| Crystal | System | Theory | Remark | ΔBE(In 3d) relative to the In mean in the defect-free film [eV] |
|---|---|---|---|---|
| amorphous phase of InGaZnO4 (3 K/ps quench) | In atom (neighbours O at 2.05, 2.11, 2.16, 2.16 and 2.36 Å; nearest metal Ga at 3.03 Å), no defects, quench #6 | LAK ΔSCF on r2SCAN geometries | not checked against measurements; a learned potential made the glass | 0.33 |
| amorphous In-Zn oxide (In:Zn = 5:1) | In atom (neighbours O at 2.02, 2.12, 2.15, 2.17 and 2.20 Å; nearest metal In at 3.17 Å; 2.36 Å from the defect) at an O vacancy (charge +2; the missing O was bonded to 4 In; nearest metals In at 2.2 Å, In at 2.2 Å, In at 2.4 Å, In at 2.4 Å and In at 3.0 Å) | LAK ΔSCF on r2SCAN geometries | not checked against measurements; a learned potential made the glass; without the cell's charged background, about 0.2 eV higher per unit of positive charge | -0.10 |